Calculated properties

Compound, Symmetry, System, Theory, Remark, Result
Y2Sc3InN6, Cm, -2.4% biaxial strain in the (001) plane, SevenNet-0 (machine-learned potential), -, E_strained − E_unstrained 16.05 meV/atom; mean in-plane stress (negative in compression) -8.480 GPa
cubic perovskite SrNbO3, -, uniaxial strain ε = -1% along [001], DFT-PBEsol, -, E_strained − E_unstrained 1.253 meV/atom; longitudinal stress in uniaxial tension (+) or compression (−) -3.197 GPa
trigonal PbSbAsO6, "P-31c, trigonal", -1.2% biaxial strain parallel to (0001), MACE-MPA-0 (machine-learned potential), -, E_strained − E_unstrained 3.641 meV/atom; mean in-plane stress (negative in compression) -3.430 GPa
cubic K4SnS4, "P-43m, cubic", -0.75% biaxial strain parallel to (001), PET-MAD-S 1.6 (machine-learned potential), -, E_strained − E_unstrained 0.453 meV/atom; mean in-plane stress (negative in compression) -0.336 GPa
CoPtNi2Si4, Pm, +0.8% uniaxial strain along [100], SevenNet-0 (machine-learned potential), -, E_strained − E_unstrained 0.229 meV/atom; longitudinal stress in uniaxial tension (+) or compression (−) 0.690 GPa
In2Ga4Se3S3, -, "freestanding sheet, uniaxial Δa/a_0 = +6% at fixed transverse dimensions, with a the shortest lattice vector", MACE-MPA-0 (machine-learned potential), -, "E_strained − E_unstrained 21.36 meV/atom; in-plane uniaxial stress (+ tensile, − compressive) 3.309 N/m"
orthorhombic WMoCo2Al4, "Pmm2, orthorhombic", -0.5% biaxial strain parallel to (001), PET-OMat-S (machine-learned potential), not the ground state, E_strained − E_unstrained 0.460 meV/atom; mean in-plane stress (negative in compression) -1.107 GPa
H2CdO2, P-3m1, -0.5% biaxial strain in the (0001) plane, r2SCAN+D3(BJ), -, E_strained − E_unstrained 0.340 meV/atom; mean in-plane stress (negative in compression) -0.778 GPa
orthorhombic Ti2RuIrO8, "Cmm2, orthorhombic", uniaxial strain ε = -1% along [010], SevenNet-0 (machine-learned potential), -, E_strained − E_unstrained 0.924 meV/atom; longitudinal stress in uniaxial tension (+) or compression (−) -2.695 GPa
trigonal In6PAs3Sb2, "P3m1, trigonal", +1.2% biaxial strain parallel to (0001), SevenNet-0 (machine-learned potential), -, E_strained − E_unstrained 1.581 meV/atom; mean in-plane stress (negative in compression) 0.847 GPa
orthorhombic YCuOS, "Pmm2, orthorhombic", "+2.4% biaxial strain parallel to (001), zero out-of-plane strain", MACE-MPA-0 (machine-learned potential), -, E_strained − E_unstrained 14.82 meV/atom; mean in-plane stress (negative in compression) 5.479 GPa
orthorhombic Co3Cu2, "Immm, orthorhombic", uniaxial strain ε = +1.6% along [100], MEAM (force field), -, E_strained − E_unstrained 1.793 meV/atom; longitudinal stress in uniaxial tension (+) or compression (−) 3.050 GPa